Calculations on HfNbLiCuSn₄ (#25) (keeping the HfZrLiCuSn₄ lattice) with AM05 yield a density of states within about 0.2 eV of the Fermi energy of 0.281 states/eV per atom. Calculations on CaYAu₂Sn₂ (#164) with rev-vdW-DF2 yield a density of states within about 0.2 eV of the Fermi energy of 0.544 states/eV per atom. Calculations on CsVSb (P4/nmm) with PBEsol+SOC yield a density of states within about 0.2 eV of the Fermi energy of 1.107 states/eV per atom, a max. atomic spin moment m_s of 0.665 μB and a maximum on-site orbital magnetic moment (absolute value) of 0.014 μB. Calculations on YPtMn (#51) with PBEsol+SOC (remark: not the ground state) yield a density of states within about 0.2 eV of the Fermi energy of 0.783 states/eV per atom, a max. atomic spin moment m_s of 1.548 μB and a maximum on-site orbital magnetic moment (absolute value) of 0.028 μB. Calculations on NiAgAl₂ (#225) with HSE06 yield a density of states within about 0.2 eV of the Fermi energy of 0.173 states/eV per atom, an average electron speed at the Fermi level of 14.38 10⁵ m/s, a shear modulus (VRH average) of 44.03 GPa, an aggregate Young's modulus Y (VRH) of 119.2 GPa, an elastic modulus C11 of 162.6 GPa and an elastic modulus C12 of 122.8 GPa. Calculations on Pt7Cu (Fm-3m) (+3% biaxial strain in the (001) plane) with PBEsol yield a density of states within about 0.2 eV of the Fermi energy of 1.276 states/eV per atom, a total energy per atom referenced to zero strain of 20.40 meV per atom and a direction-averaged in-plane stress σ_ip (positive for tension) of 7.281 GPa. Calculations on AlB2-type tantalum diboride (#191) (+2.4% axial strain in the [11-20] direction) with r²SCAN yield a density of states within about 0.2 eV of the Fermi energy of 0.322 states/eV per atom, an average electron speed at the Fermi level of 8.935 10⁵ m/s, a total energy per atom referenced to zero strain of 7.895 meV per atom and a tension-positive uniaxial stress of 11.19 GPa. Calculations on Nb₂Zr₂CN₃ (#166) with r²SCAN yield a density of states within about 0.2 eV of the Fermi energy of 0.343 states/eV per atom. Calculations on V₃PbC (#63) (at p = 8 GPa) with PBEsol yield a density of states within about 0.2 eV of the Fermi energy of 0.711 states/eV per atom. With MVS, we obtain for SnGe3C2 (P3m1) a density of states within about 0.2 eV of the Fermi energy of 0.129 states/eV per atom. With HSE06, we obtain for NbCo₃ (#225) (keeping the NbCu₃ lattice) a density of states within about 0.2 eV of the Fermi energy of 0.744 states/eV per atom, an electron spin polarization in an energy window around E_F of -17.21 % and a max. atomic spin moment m_s of 2.252 μB. With LAK, we obtain for MgV₄Co₅ (#123) a density of states within about 0.2 eV of the Fermi energy of 0.434 states/eV per atom, an electron spin polarization in an energy window around E_F of 72.07 % and a max. atomic spin moment m_s of 1.694 μB. Calculations on 2H-tantalum disulphide with optB86b-vdW yield a density of states within about 0.2 eV of the Fermi energy of 0.789 states/eV per atom. With r²SCAN, we obtain for Ni₂CoAl₄ (#166) a density of states within about 0.2 eV of the Fermi energy of 0.731 states/eV per atom. Calculations on Cu₂Al₃ (#164) (+0.8% isotropic strain within the (10-10) plane) with PBEsol+D3 yield a density of states within about 0.2 eV of the Fermi energy of 0.266 states/eV per atom. With PBEsol, we obtain for Tl₂LiTiCl₆ (#164) (keeping the K₂LiTiCl₆ lattice) a density of states within about 0.2 eV of the Fermi energy of 0.601 states/eV per atom, an electron spin polarization in an energy window around E_F of 100 % and a max. atomic spin moment m_s of 0.808 μB. Calculations on Te₃As₄ (#166) (+2.4% isotropic strain within the (0001) plane) with SCAN+rVV10 yield a density of states within about 0.2 eV of the Fermi energy of 0.145 states/eV per atom, a total energy per atom referenced to zero strain of 9.623 meV per atom and a direction-averaged in-plane stress σ_ip (positive for tension) of 2.521 GPa. With N12-SX, we obtain for Ag7Ge (Fm-3m) (on the lattice of Pd7Ge) a density of states within about 0.2 eV of the Fermi energy of 0.258 states/eV per atom. With AM05, we obtain for beta-molybdenum monoboride (#63) (+1.6% axial strain in the [010] direction) (remark: doubtful: the k-mesh, or the interpolation on it, may be too coarse) a density of states within about 0.2 eV of the Fermi energy of 0.477 states/eV per atom and an average electron speed at the Fermi level of 5.634 10⁵ m/s. Calculations on HfTi₂Ga₄ (#71) (at p = 4 GPa) with OFR2 yield a density of states within about 0.2 eV of the Fermi energy of 0.454 states/eV per atom. Calculations on ordered Al₀.₅Ga₀.₅Br₃ (#225) with LDA yield a density of states within about 0.2 eV of the Fermi energy of 0.532 states/eV per atom. Calculations on Ni₂AuIn₂ (#156) (at p = 4 GPa) with MVS yield a density of states within about 0.2 eV of the Fermi energy of 0.499 states/eV per atom. Calculations on CuMoFe₂Pt₄ (#123) (+1.5% isotropic strain within the (001) plane) with r²SCAN yield a density of states within about 0.2 eV of the Fermi energy of 0.573 states/eV per atom, an electron spin polarization in an energy window around E_F of -24.42 %, a max. atomic spin moment m_s of 3.296 μB, a total energy per atom referenced to zero strain of 6.113 meV per atom and a direction-averaged in-plane stress σ_ip (positive for tension) of 4.488 GPa. With r²SCAN-L, we obtain for Ge₃Se₂S (#38) (-1.6% isotropic strain within the (001) plane) a density of states within about 0.2 eV of the Fermi energy of 0.074 states/eV per atom.